tetragonal Ag₈As in I4/mmm
functional: DFT (r2SCAN)
density of states within about 0.4 eV of the Fermi energy: 0.288 states/eV per atom

NbMoCoAl9 in P312, Ag substituting for Al (site 3 of 4), 1 in 27
functional: DFT (r2SCAN)
density of states within about 0.4 eV of the Fermi energy: 0.625 states/eV per atom

monoclinic Hf₄Zr₃N₇ in C2/m, neutral Zr_Hf center (site 2 of 2), 42-atom supercell
functional: hybrid DFT (HSE06)
density of states within about 0.4 eV of the Fermi energy: 0.278 states/eV per atom

orthorhombic Zr₃CP in Cmcm
functional: hybrid DFT (HSE06)
density of states within about 0.4 eV of the Fermi energy: 0.339 states/eV per atom

rhombohedral SrCaNiZn in R3m, neutral Zn_Ni center, 28-atom supercell
functional: DFT (r2SCAN)
density of states within about 0.4 eV of the Fermi energy: 0.673 states/eV per atom

rhombohedral La₃Ru₂ in R3̄c, Zr_La center, substituted fraction x = 1/18
functional: DFT (r2SCAN)
density of states within about 0.4 eV of the Fermi energy: 0.548 states/eV per atom

triclinic Ir₆Pt₄NiPd in P1̄
functional: DFT-LDA
density of states within about 0.4 eV of the Fermi energy: 1.311 states/eV per atom

CaAg2 in Imma, Hf substituting for Ca, 1 in 8
functional: DFT (r2SCAN)
density of states within about 0.4 eV of the Fermi energy: 0.492 states/eV per atom

tetragonal Rh₂AgGa₂ in P4/mbm
functional: vdW-DF3-opt1
density of states within about 0.4 eV of the Fermi energy: 0.390 states/eV per atom

orthorhombic Zr₈Cr₃Pt in C222
functional: DFT (PBEsol)
density of states within about 0.4 eV of the Fermi energy: 1.408 states/eV per atom
spin polarization ratio near the Fermi energy: -1.15 %
highest spin magnetic moment among all atomic sites: 1.455 μ_B

trigonal In₅GaN₅Sb in P3m1, neutral V_N center (site 2 of 5), 36-atom supercell
functional: DFT (r2SCAN)
density of states within about 0.4 eV of the Fermi energy: 0.151 states/eV per atom

monoclinic ordered Zr₀.₅Ti₀.₅Se₂ in P2/m
functional: DFT-LDA
density of states within about 0.4 eV of the Fermi energy: 0.292 states/eV per atom

Mo4AlGeC2 in P-6m2, Sb substituting for Ge, 1 in 4
functional: DFT (PBEsol)
density of states within about 0.4 eV of the Fermi energy: 0.602 states/eV per atom

orthorhombic LaPdZn in Pnma
functional: rev-vdW-DF2
density of states within about 0.4 eV of the Fermi energy: 0.647 states/eV per atom

LaPdTl in P31m
functional: rev-vdW-DF2
density of states within about 0.4 eV of the Fermi energy: 0.641 states/eV per atom

LaScIn in P4/nmm, Cd substituting for In, 1 in 8
functional: r²SCAN+D3(BJ)-ATM
density of states within about 0.4 eV of the Fermi energy: 1.122 states/eV per atom

enargite Cu₃AsS₄, Sn_Cu center (site 2 of 2), substituted fraction x = 1/12
functional: rev-vdW-DF2
density of states within about 0.4 eV of the Fermi energy: 0.443 states/eV per atom

FeRh2Pt in P4/mmm, neutral Rh vacancy, 32-atom cell
functional: DFT (r2SCAN)
density of states within about 0.4 eV of the Fermi energy: 0.789 states/eV per atom
spin polarization ratio near the Fermi energy: 1.49 %
highest spin magnetic moment among all atomic sites: 3.466 μ_B

hexagonal Ti₅Sn₃ in P6₃/mcm, Al_Sn center, substituted fraction x = 1/12
functional: DFT-LDA
density of states within about 0.4 eV of the Fermi energy: 0.951 states/eV per atom

tetragonal CrRu₈ in I4/mmm
functional: MS-B86bl
density of states within about 0.4 eV of the Fermi energy: 1.102 states/eV per atom

tetragonal Ti₂Ag in I4/mmm
functional: hybrid DFT (HSE06)
density of states within about 0.4 eV of the Fermi energy: 0.435 states/eV per atom

tetragonal MoRuAl in I4mm, Zn_Al center, substituted fraction x = 1/9
functional: HSE12s
density of states within about 0.4 eV of the Fermi energy: 0.421 states/eV per atom

hexagonal V₃AlC₂ in P6₃/mmc, B_C center, substituted fraction x = 1/16
functional: DFT (PBEsol)
density of states within about 0.4 eV of the Fermi energy: 0.487 states/eV per atom

triclinic ordered Zr₀.₇₅Ti₀.₂₅N in P1̄, O_N center (next to 1 Ti and 5 Zr), substituted fraction x = 1/16
functional: HISS
density of states within about 0.4 eV of the Fermi energy: 0.298 states/eV per atom